At the transition-state theory with Eckart tunneling on ωB97M-V//ωB97X-D3(BJ) level, the gas-phase ligand exchange CoCl2 + SiH2I2 → CoClI + SiH2ClI (remark: not checked against measurements) shows a log10 of the rate constant in cm³ molecule⁻¹ s⁻¹ (100 °C, high-pressure limit) of -16.6, a log10 of the rate constant in cm³ molecule⁻¹ s⁻¹ (200 °C, high-pressure limit) of -16.0, a log10 of the rate constant in cm³ molecule⁻¹ s⁻¹ (300 °C, high-pressure limit) of -15.7 and a log10 of the rate constant in cm³ molecule⁻¹ s⁻¹ (400 °C, high-pressure limit) of -15.4.
According to transition-state theory with Eckart tunneling on CCSD(T)//ωB97X-D3(BJ), the protonolysis reaction TaI$_5$(g) + HBr(g) → TaBrI$_4$(g) + HI(g) (remark: the same calculation in ωB97M-V missed its lab check on rates; its basis overbinds saddles with such heavy atoms, so the barrier is probably too low) has a log10 of the rate constant in cm³ molecule⁻¹ s⁻¹ (100 °C, high-pressure limit) of -14.9, a log10 of the rate constant in cm³ molecule⁻¹ s⁻¹ (200 °C, high-pressure limit) of -14.5, a log10 of the rate constant in cm³ molecule⁻¹ s⁻¹ (300 °C, high-pressure limit) of -14.3 and a log10 of the rate constant in cm³ molecule⁻¹ s⁻¹ (400 °C, high-pressure limit) of -14.1.
According to transition-state theory with Eckart tunneling on PBE0-D3(BJ)//ωB97X-D3(BJ), the gas-phase protolysis MnCp2 + HCl → MnCpCl + CpH (remark: the same calculation in ωB97M-V missed its lab check on rates; a ground state's spin is unsure; a lower saddle may exist) has a log10 of the rate constant in cm³ molecule⁻¹ s⁻¹ (100 °C, high-pressure limit) of -13.0, a log10 of the rate constant in cm³ molecule⁻¹ s⁻¹ (200 °C, high-pressure limit) of -13.0, a log10 of the rate constant in cm³ molecule⁻¹ s⁻¹ (300 °C, high-pressure limit) of -12.9 and a log10 of the rate constant in cm³ molecule⁻¹ s⁻¹ (400 °C, high-pressure limit) of -12.9.
According to transition-state theory with Eckart tunneling on r²SCAN-D4//ωB97X-D3(BJ), the gas-phase protolysis SiH2IOCH3 + CH3OH → SiH2(OCH3)2 + HI (remark: the same calculation in ωB97M-V missed its lab check on rates) has a log10 of the rate constant in cm³ molecule⁻¹ s⁻¹ (100 °C, high-pressure limit) of -20.1, a log10 of the rate constant in cm³ molecule⁻¹ s⁻¹ (200 °C, high-pressure limit) of -19.0, a log10 of the rate constant in cm³ molecule⁻¹ s⁻¹ (300 °C, high-pressure limit) of -18.3 and a log10 of the rate constant in cm³ molecule⁻¹ s⁻¹ (400 °C, high-pressure limit) of -17.7.